Computed values

In7CuLa2 [No. 99] / r2SCAN / NN Cu–In separation 2.50 Å / In–In nearest-neighbor distance 2.72 Å / NN La–In separation 3.48 Å
AuMgYb [No. 62] / r2SCAN / NN Mg–Au separation 2.81 Å / NN Yb–Au separation 3.07 Å
Ga7Sr [No. 12] / r2SCAN / Ga–Ga nearest-neighbor distance 2.44 Å / NN Sr–Ga separation 3.42 Å
Y3Sb2Te [No. 164] / r²SCAN+rVV10 / NN Y–Sb separation 3.03 Å / NN Y–Te separation 3.15 Å